DFT results

1. trigonal Mo4SeTe7 (P3m1): DFT-LDA (remark: doubtful) electron effective mass 0.52 m₀
2. orthorhombic ZrTi3O8 (C222), under uniaxial strain of +1.5% in the [010] direction, other dimensions fixed: PBEsol+U electron effective mass 0.76 m₀
3. rhombohedral LuGa2AlS6 (R3), +4.5% (0001) biaxial strain: rev-vdW-DF2 electron effective mass 0.17 m₀
4. tetragonal Sc3In2N5 (I4/mmm): DFT (PBEsol) electron effective mass 0.28 m₀
5. TiSi2O6 (C222): mBJ (remark: doubtful) electron effective mass 6.29 m₀
6. zincblende InP: DFT (PBEsol) electron effective mass 0.04 m₀ [measured: electron mass 0.078 m_e (298 K)]
7. monoclinic Li2TaNbO6 (C2): DFT-LDA electron effective mass 1.36 m₀
8. orthorhombic Ba4HfZrTi2O12 (Amm2), -1% (100) biaxial strain: DFT (PBE) electron effective mass 0.78 m₀
9. In3GaTeSe3 (Cm): PBE+D3(BJ) electron effective mass 0.07 m₀
10. WMo3S8 (Pmm2), +2.4% biaxial strain in the (010) plane: optB88-vdW electron effective mass 0.62 m₀
11. monoclinic InGa3O6 (Cm), (010) biaxial strain, ε∥ = -3%, ε⊥ = 0: DFT-LDA electron effective mass 0.22 m₀
12. BiIn2GaO6 (R3): vdW-DF-cx electron effective mass 1.13 m₀
13. orthorhombic H2TeO4 (P212121), using the H2SeO4 cell parameters: r2SCAN+rVV10 electron effective mass 0.56 m₀
14. hexagonal CO2 (P6222), under 9 GPa: AM05 (remark: doubtful) electron effective mass 1.12 m₀
15. orthorhombic FeSe2: DFT (PBEsol) electron effective mass 1.26 m₀
16. monoclinic La2Y3LuO9 (Cm), -3% (100) biaxial strain: r2SCAN meta-GGA electron effective mass 1.18 m₀
17. trigonal CsLi3O2 (P-3m1): DFT (PBE) electron effective mass 0.49 m₀
18. CdSn2GeO4 (Cm): DFT-LDA electron effective mass 0.57 m₀
19. rhombohedral Ge3Sn3N8 (R-3m): DFT (PBEsol) electron effective mass 0.14 m₀
20. tetragonal BaSrHf2O6 (P4/mmm): DFT (PBE) electron effective mass 0.45 m₀
21. cubic AlF3 (Pm-3m), -2% (001) biaxial strain: WC electron effective mass 0.67 m₀
22. trigonal YScAlN3 (P3m1): WC electron effective mass 0.28 m₀
23. rhombohedral CsRbH2 (R-3m): r2SCAN+D3(BJ) electron effective mass 0.49 m₀
24. orthorhombic MgZr2O5 (Cmcm), +1.5% (001) biaxial strain: GLLB-SC electron effective mass 2.25 m₀